DFT results

TPSS run on WSSe in P-3m1, substitutional As on the S site (As_S), under +1.5% of biaxial strain in the (0001) plane (on the ordered crystal's own axes), 1 in 8 (remark: doubtful: it includes the strain energy of another functional's geometry) finished: substitution energy E_sub = 1.79 eV
r2SCAN run on NiPdSi2 in Pmm2 finished: a = 3.213 Å, unit-cell parameter b = 3.269 Å, lattice constant c = 4.887 Å, ρ = 7.158 g/cm3, nearest-neighbor distance averaged over all atoms = 2.354 Å, minimum nearest-neighbour distance = 2.295 Å
PBE run on FeB-type TiSi, (001) face, 9.9 Å film finished: electron work function = 4.09 eV
HSE06@PBE run on BiSbGa2Te6 in Pm, sheet, 1 layer finished: calculated band gap E_g = 0.59 eV
PBE run on PtCuAl4 in P4/mmm finished: B_0 = 108 GPa
r2SCAN run on AlNbO4 in Pbcn, neutral O interstitial, 48-atom cell, from the pure elements finished: formation enthalpy = 2.67 eV
PBEsol run on Al6P5N in P31m, neutral Al vacancy (site 3 of 3), 36-atom cell, from the pure elements finished: formation enthalpy = 4.37 eV
PBE run on ordered Zn0.5Cd0.5Se in P3m1, substitutional As on the Se site (As_Se) (next to 4 Zn), 25% As finished: a = 4.169 Å, lattice constant c = 14.12 Å, mean distance between the dopant and its 4 nearest neighbours = 2.526 Å, change in cell volume per atom = -0.389 %
PW91 run on Sn2GeSi21 in Cm (remark: doubtful: the gap is so narrow that the bands may be inverted) finished: electron band mass = 0.30 m_0
SCAN run on GeSb2Te4 in R3m, 2D form, 2 layers (remark: doubtful) finished: E_vac − E_VBM = 4.31 eV
PBE run on BiPb, (010) slab, about 13 Å thick (on the ordered crystal's own axes), with Sn for the outermost Pb finished: calculated band gap E_g = 0.00 eV
revPBE run on β-AgLi in Pm-3m, (110) face, 13.4 Å film (remark: doubtful) finished: DOS near E_F (about ±0.2 eV) = 0.315 states/eV per atom